Simulation summary

At the HSE06 + SOC level, electrons in Ag2MgGeO4 (space group I-4) shows a Seebeck coefficient at 300 K (doping 1e+18 per cm³) of -354 μV/K, a Seebeck coefficient at 300 K (doping 1e+19 per cm³) of -169 μV/K and a Seebeck coefficient at 300 K (doping 1e+20 per cm³) of -48 μV/K.

At the r²SCAN level, ScSrSi$_{4}$N$_{7}$ (space group P6$_{3}$mc) (T = 600 K) shows a lattice thermal conductivity of 6.0 W/(m K), an isotopically pure lattice thermal conductivity of 6.0 W/(m K), a lattice thermal conductivity in 100 nm grains of 4.4 W/(m K), a lattice thermal diffusivity of 1.9 mm²/s, an isochoric heat capacity of 3.19 MJ/(m³ K) and a heat capacity weighted anharmonic linewidth percent of frequency of 1.6.

At the HSE06 + SOC level, CrB-type tantalum monoboride shows a undoped carriers of each sign (300 K) of 2.6e+21 per cm³, a undoped carriers of each sign (600 K) of 2.7e+21 per cm³ and a undoped carriers of each sign (900 K) of 2.7e+21 per cm³.

At the r²SCAN level, Ag(BF4)F (space group C2/c) shows a nearest neighbours (B–F) of 1.39 Å and a nearest neighbours (Ag–F) of 2.02 Å.

At the r²SCAN level, Dy$_{4}$B$_{6}$O$_{15}$ (space group C2/c) shows a rms displacement at 298 K (O, a) of 0.073 Å, a rms displacement at 298 K (O, b) of 0.070 Å and a rms displacement at 298 K (O, c) of 0.071 Å.

At the r²SCAN level, Sr3W2O9 (space group C2/c) shows a mean phonon frequency (Sr) of 126 cm-1, a mean phonon frequency (W) of 196 cm-1 and a mean phonon frequency (O) of 434 cm-1.

According to r²SCAN+rVV10, ordered CdSn$_{0.5}$Si$_{0.5}$As$_{2}$ (space group I$\bar{4}$) has an isochoric specific heat at 298 K of 0.277 J/(g K).

At the r²SCAN level, Pt$_{3}$CdO$_{6}$ (space group Cmmm) shows a rms displacement along one axis at 0 K (Cd) of 0.036 Å, a rms displacement along one axis at 0 K (Pt) of 0.024 Å and a rms displacement along one axis at 0 K (O) of 0.049 Å.